| compound | symmetry | case | theory | remark | mean distance from the doped site to its 4 nearest neighbours [Å] |
|---|---|---|---|---|---|
| MgGa<sub>2</sub>GeN<sub>4</sub> | I-42m, #121 | S<sub>N</sub> center, doped with 25% sulfur | r²SCAN | doubtful: the cells may differ in a second way, such as a distortion that only some of them made, so their differences needn't come from the stated change | 2.400 |
| chalcopyrite AgAlSe2 | I-42d | Bi substituting for Ag, 1 in 8 | r²SCAN | doubtful: the cells may differ in a second way, such as a distortion that only some of them made, so their differences needn't come from the stated change | 2.848 |